Simulation summary

Q: What does harmonic transition-state theory on r2SCAN+rVV10//rev-vdW-DF2 give for MoOCl3* → MoCl3* + O* on the Si-terminated Mo5Si3(110) surface (remark: the same calculation in rev-vdW-DF2 missed its lab check on barriers; the barrier may be far too high, as the path may not begin at the reactant's lowest pose)?
A: The log10 of the site-normalized backward rate constant in s⁻¹ at unit coverages, 300 °C is -4.1 and the log₁₀ of the surface reaction probability per collision from the gas phase at 300 °C is 0.0.

Task: estimate the harmonic transition-state theory on r2SCAN+rVV10//rev-vdW-DF2 result for H2* → 2 H* on N-precovered Ir(111) (5.8 N/nm²) (surface cell area 1.03 nm²) (remark: the same calculation in rev-vdW-DF2 missed its lab check on clean surfaces' barriers; the saddle is mainly another motion than the bond's breaking).
Answer: log10 of the site-normalized backward rate constant in s⁻¹ at unit coverages, 300 °C 6.0 and decadic logarithm of the reactive sticking coefficient at 300 °C in the absence of blocking by the layer -0.1

Q: What does harmonic transition-state theory on RPBE//rev-vdW-DF2 give for the reaction Si3H8* → SiH3SiH2* + SiH3* on Si-terminated C54-TiSi2(111) precovered with 5.9 I per nm² (1.36 nm² cell) (remark: the layer rearranges into a higher form than its reference, and a lower one may exist; the surface itself rearranges; the layer has a lower arrangement that the search missed)?
A: The log10 of the site-normalized backward rate constant in s⁻¹ at unit coverages, 300 °C is 1.1.

Q: What does harmonic transition-state theory on optB88-vdW//rev-vdW-DF2 give for the reaction Rh(acac)(CO)2* + H* → Rh(CO)2* + Hacac* on Rh(111) (Hacac: acetylacetone (enol), acac: acetylacetonate) (remark: the same calculation in rev-vdW-DF2 missed its lab check on barriers; a ligand is bound by another atom than usual; the saddle is only one stage's, and another may be higher; DFT didn't follow the whole path)?
A: The log10 of the site-normalized backward rate constant in s⁻¹ at unit coverages, 300 °C is 6.9.

Q: What does harmonic transition-state theory on optB88-vdW//rev-vdW-DF2 give for the elementary step SiH4* → SiH3* + H* on the Si termination of tetragonal WSi2(112) at 16.9 nm⁻² F precoverage (surface cell area 1.24 nm²) (remark: the same calculation in rev-vdW-DF2 missed its lab check on clean surfaces' barriers; the surface itself rearranges; the layer rearranges into a lower form than its reference; the layer rearranges into a higher form than its reference, and a lower one may exist; the layer has a lower arrangement that the search missed; may include a further rebuilding of the surface)?
A: The log10 of the site-normalized backward rate constant in s⁻¹ at unit coverages, 300 °C is -0.3.

Task: estimate the harmonic transition-state theory on RPBE//rev-vdW-DF2 result for SiH3CH3* → SiH2CH3* + H* on Si-terminated CoSi2(111) with 16.1 Si/nm² preadsorbed (surface cell area 1.12 nm²).
Answer: log10 of the site-normalized backward rate constant in s⁻¹ at unit coverages, 300 °C 0.1 and log₁₀ of the surface reaction probability per collision from the gas phase at 300 °C -10.5

Q: What does harmonic transition-state theory on RPBE//rev-vdW-DF2 give for *MoOCl4 → *MoOCl3 + *Cl on Mo(110) predosed with oxygen to 10.7 atoms nm⁻² (surface cell area 1.12 nm²) (remark: the layer rearranges into a higher form than its reference, and a lower one may exist; an adsorbed state may be short-lived; it may split as it lands; a ligand has nearly left the adsorbed molecule; the layer has a lower arrangement that the search missed; the barrier may be far too high, as the path may not begin at the reactant's lowest pose; a lower path, on which other bonds change too, may exist)?
A: The log10 of the site-normalized backward rate constant in s⁻¹ at unit coverages, 300 °C is -3.6.

Q: What does harmonic transition-state theory on rev-vdW-DF2 give for SiH2I2* → SiHI2* + H* on the Si-terminated TaSi2(10-12) surface with 7.9 CH3O/nm² preadsorbed (surface cell area 1.53 nm²) (remark: this method missed its lab check on clean surfaces' barriers; the surface itself rearranges; the layer rearranges into a lower form than its reference; the layer has a lower arrangement that the search missed; counts from the reactant's rearranged layer; the top may be too high, as its layer is in a higher form than the reactant's; the search may have missed a lower arrangement of the layer; may include a further rebuilding of the surface)?
A: The log10 of the site-normalized backward rate constant in s⁻¹ at unit coverages, 300 °C is 0.2.